Task: estimate the TASK result for H_i near the a-SiO2/1L-MoS2 interface (host a-SiO2, depth from interface 2: 7.7 Å, bonded neighbors: 1 O at q = +1, 1 Si at q = -1) (remark: one site in one model; the same calculation in HSE06 missed its lab check).
Answer: defect level (+1/-1) above the valence band edge of monolayer MoS2 1.74 eV